Calculated properties

1. clean Si(001) 2×1, reaction Ge2H6(g) → Ge2H5* + H* (dissociative adsorption) at neighbouring atoms of two dimers in one row (bare Ge and bare Ge), 2.36 nm² surface cell: r2SCAN+rVV10 Ge-Ge distance at the transition state (a bond that the reaction forms) 2.93 Å, H-Ge distance at the transition state (a bond that the reaction forms) 1.84 Å, Ge-H distance at the transition state (a bond that the reaction breaks) 1.73 Å, lower bound on the transition state's imaginary frequency 150 cm-1
2. reaction CH3C(CH2)CH2* + O* → tmm* + OH* on Mo(111), tmm: trimethylenemethane: RPBE//rev-vdW-DF2 (remark: not checked against measurements) reaction energy (each species adsorbed separately) 0.01 eV
3. gas-phase ion-pair formation e⁻ + SiMe3(OH) → SiMe2(OH)⁺ + CH3⁻ + e⁻: PBE0-D3(BJ)//ωB97X-D3(BJ) (remark: not checked against measurements) thermochemical threshold energy at 0 K 10.11 eV
4. NF₃ adsorbed on hydroxylated α-quartz SiO₂(0001) with 9.7 geminal OH groups per nm², molecular adsorption, coverage 0.70 nm⁻²: ωB97M-V//r2SCAN+rVV10 (remark: the same calculation in r2SCAN+rVV10 missed its lab check) adsorption energy (negative if bound) -0.20 eV
5. the second transition state in the aqueous cleavage of the Si-N bond of Si(NH2)2-NH in the ring Si(NH2)2NH(SiH2NH) (a cluster model of silicon nitride) by HF2⁻, 3 further explicit waters, etchant at 1 mol/L, associative path; at this point: Si-N breaks: B3LYP-D4/C-PCM Si-N distance (bond to the leaving group) 2.380 Å, magnitude of the imaginary frequency 83 cm-1
6. elementary step AlCl₂I* → AlClI* + Cl* at the Al/Ni-terminated (110) surface of NiAl: rev-vdW-DF2 (remark: this method missed its lab check; a pose with a barely broken bond is lower) activation barrier from the adsorbed reactant 0.48 eV
7. gamma-titanium monohydride [P4₂/mmc, No. 131], at the r2SCAN equilibrium geometry: HSE06 + Boltzmann transport with a constant relaxation time (remark: the same calculation in r2SCAN missed its lab check on Hall coefficients for a constant mean free path; the lattice has imaginary phonons at 295 K in one or more functionals; a component's sign depends on the scattering that is assumed; so anisotropic that a polycrystal's value can lie far from the mean) ordinary weak-field Hall coefficient at 295 K (negative if electron-like) (field along a) 0.957 ×10⁻¹⁰ m³/C, ordinary weak-field Hall coefficient at 295 K (negative if electron-like) (field along c) 4.58 ×10⁻¹⁰ m³/C, ordinary weak-field Hall coefficient at 295 K (negative if electron-like) (averaged over directions) 2.16 ×10⁻¹⁰ m³/C
8. exit-channel complex of the gas-phase HF + Si(OCH₃)(OSiH₃)₃ → CH₃OH + SiF(OSiH₃)₃ reaction, singlet; second reactant: a molecular model of a methoxy group; surface modeled: silica: r2SCAN-D4//ωB97X-D3(BJ) (remark: not checked against measurements) enthalpy at 298 K relative to the separated reactants -67.7 kJ/mol
9. amorphous InGaZnO_x (In/Ga/Zn molar ratio 2/1/1), O atom (bonded to 3 In and 1 Ga; 2.55 Å from the defect) at interstitial H (charge +1; as a hydroxyl; nearest metals In at 2.4 Å, In at 2.5 Å, Ga at 2.6 Å, In at 2.8 Å and In at 3.0 Å): DFT-r2SCAN (remark: such values missed their lab check; a learned potential made the glass) quadrupole coupling C_Q of ¹⁷O 1.76 MHz, field-gradient asymmetry η 0.80
10. fourth intermediate in the aqueous cleavage of the Si-O bond of Si(OSiH3)2(OCH3)-OSiH3 (a cluster model of SiO2) by water, 3 further explicit waters, in pure water, associative path; at this point: adduct: B3LYP-D4/C-PCM Si-O distance (bond to the leaving group) 1.976 Å
11. gas-phase electron-impact dissociative ionization PO(OH)₂ + e⁻ → OH⁺ + PO(OH) + 2e⁻: PBE0-D3(BJ)//ωB97X-D3(BJ) (remark: not checked against measurements) thermochemical threshold energy at 0 K 15.45 eV
12. the reaction CHCHCHCH* → CHCHCH* + CH* on N/Ti-terminated TiN(100): r2SCAN+rVV10//rev-vdW-DF2 (remark: not checked against measurements) reaction energy (each species adsorbed separately) 1.39 eV
13. OsO4 adsorbed on bare Cu(111), coverage 1.14 per nm², intact: r2SCAN+rVV10 shortest bond from adsorbate Os to surface Cu 2.71 Å, shortest bond from adsorbate O to surface Cu 2.05 Å, largest change in Os-O bond length on adsorption 0.169 Å
14. HfO2/SiO2 on Si0.75Ge0.25(001) strained to Si, O atom (bonded to 2 Si at 1.61 to 1.69 Å with an angle of 157°; 1.7 Å from the defect's centre; 0.1 Å into the amorphous SiO2 from the Si0.75Ge0.25/SiO2 interface at the channel's lower face) at a Si dangling bond (backed by two Ge and one O) (charge -1; at the Si0.75Ge0.25/SiO2 interface at the channel's lower face) in a stack: HSE06 ΔSCF (remark: atoms' shifts narrowly missed their lab check; one small model of the interface; the alloy is an ordered stand-in) core-level O 1s binding-energy shift (relative to the mean line inside the amorphous SiO2 on the channel's upper face without the defect) -2.23 eV
15. gaseous NbH4, name: niobium tetrahydride: CCSD(T)//ωB97X-D3(BJ) (remark: not checked against measurements) vertical ionization energy 8.30 eV, adiabatic ionization energy (the cation is rearranged) 7.77 eV, vertical electron affinity 1.50 eV, adiabatic electron affinity 1.73 eV, anion vertical detachment energy 1.82 eV
16. initially bare Ru(10-10), after adsorbing 8.7 O per nm², reaction H2O(g) → O(surface) + H2(g), 0.92 nm² cell: RPBE//r2SCAN+rVV10 (remark: r2SCAN+rVV10 missed its lab check; r2SCAN+rVV10's magnetism here may be an artefact) mean reaction energy (from zero up to this coverage) 0.10 eV
17. clean Co(0001) surface, isopropoxodimethylaluminium adsorbed, 0.84 nm² supercell: r2SCAN+rVV10 change in the cell's dipole moment on adsorption (positive if its positive end points outward) 0.43 e Å, change in work function on adsorption -0.90 eV, zero-point correction to the adsorption energy -0.02 eV, harmonic entropy of adsorption (250 °C, 1 bar) -198 J/(mol K)
18. isolated Li⁰–Fe⁰ atom pair, lowest electronic state found, interaction energy divided by the bare nuclear Coulomb repulsion: scalar-relativistic r2SCAN (remark: not checked against measurements) screening function (0.07 Å apart) 0.607, screening function (0.1 Å apart) 0.511, screening function (0.125 Å apart) 0.448, screening function (0.15 Å apart) 0.396, screening function (0.2 Å apart) 0.311, screening function (0.25 Å apart) 0.242
19. B at the Σ5 symmetric tilt grain boundary on the (310) plane with [001] tilt axis in fcc Rh, one impurity atom per 0.91 nm²: DFT-r2SCAN (remark: not checked against measurements) free-surface segregation energy from an interstitial site in bulk Rh (negative if bound) (solute left where the cleavage finds it) -1.06 eV
20. CCCHCC* → CHCC* + C2* step on the ScSi(010) slab with Sc and Si in its terminating layer (bulk axis order c < a < b): rev-vdW-DF2 (remark: not checked against measurements; the program warned about an electronic state) reaction energy (each species adsorbed separately) -0.17 eV
21. sinoite (disilicon dinitride oxide), B-for-Si substitution (B_Si), charge 0, spin 1/2, about C1 symmetry, nucleus: Si with 1 O at 1.61 Å and 3 N at 1.69 to 1.81 Å, 1.81 Å from the atom with the most spin, mean of 2 alike: PBEsol on HSE06 geometries (remark: the isotropic part lacks core polarization) isotropic ²⁹Si hyperfine coupling a 17.7 MHz, axial ²⁹Si hyperfine coupling b (A∥ = a + 2b) 0.20 MHz
22. α-Al2O3 [R-3c], C on Al's site next to Ge on Al's site, charge +2, C3 symmetry, local vibrational mode: the highest of 2, 2-fold degenerate: DFT-r2SCAN (remark: its lab check passed, but had no case like this) isotope shift of the harmonic wavenumber (¹³C in place of ¹²C at the defect's C) -41.0 cm-1
23. fcc cesium, at the r2SCAN equilibrium geometry: DFT-HSE06 mean Fermi velocity 6.80 ×10⁵ m/s
24. wurtzite Al₀.₇₅Sc₀.₂₅N co-doped with Mg on 4.17% of cation sites and O on 4.17% of anion sites, zero external stress, random alloy modelled by one Al₃₄Sc₁₂Mg₂N₄₆O₂ SQS: DFT-r2SCAN static permittivity perpendicular to c (at fixed strain) 9.06, static permittivity along c (at fixed strain) 12.16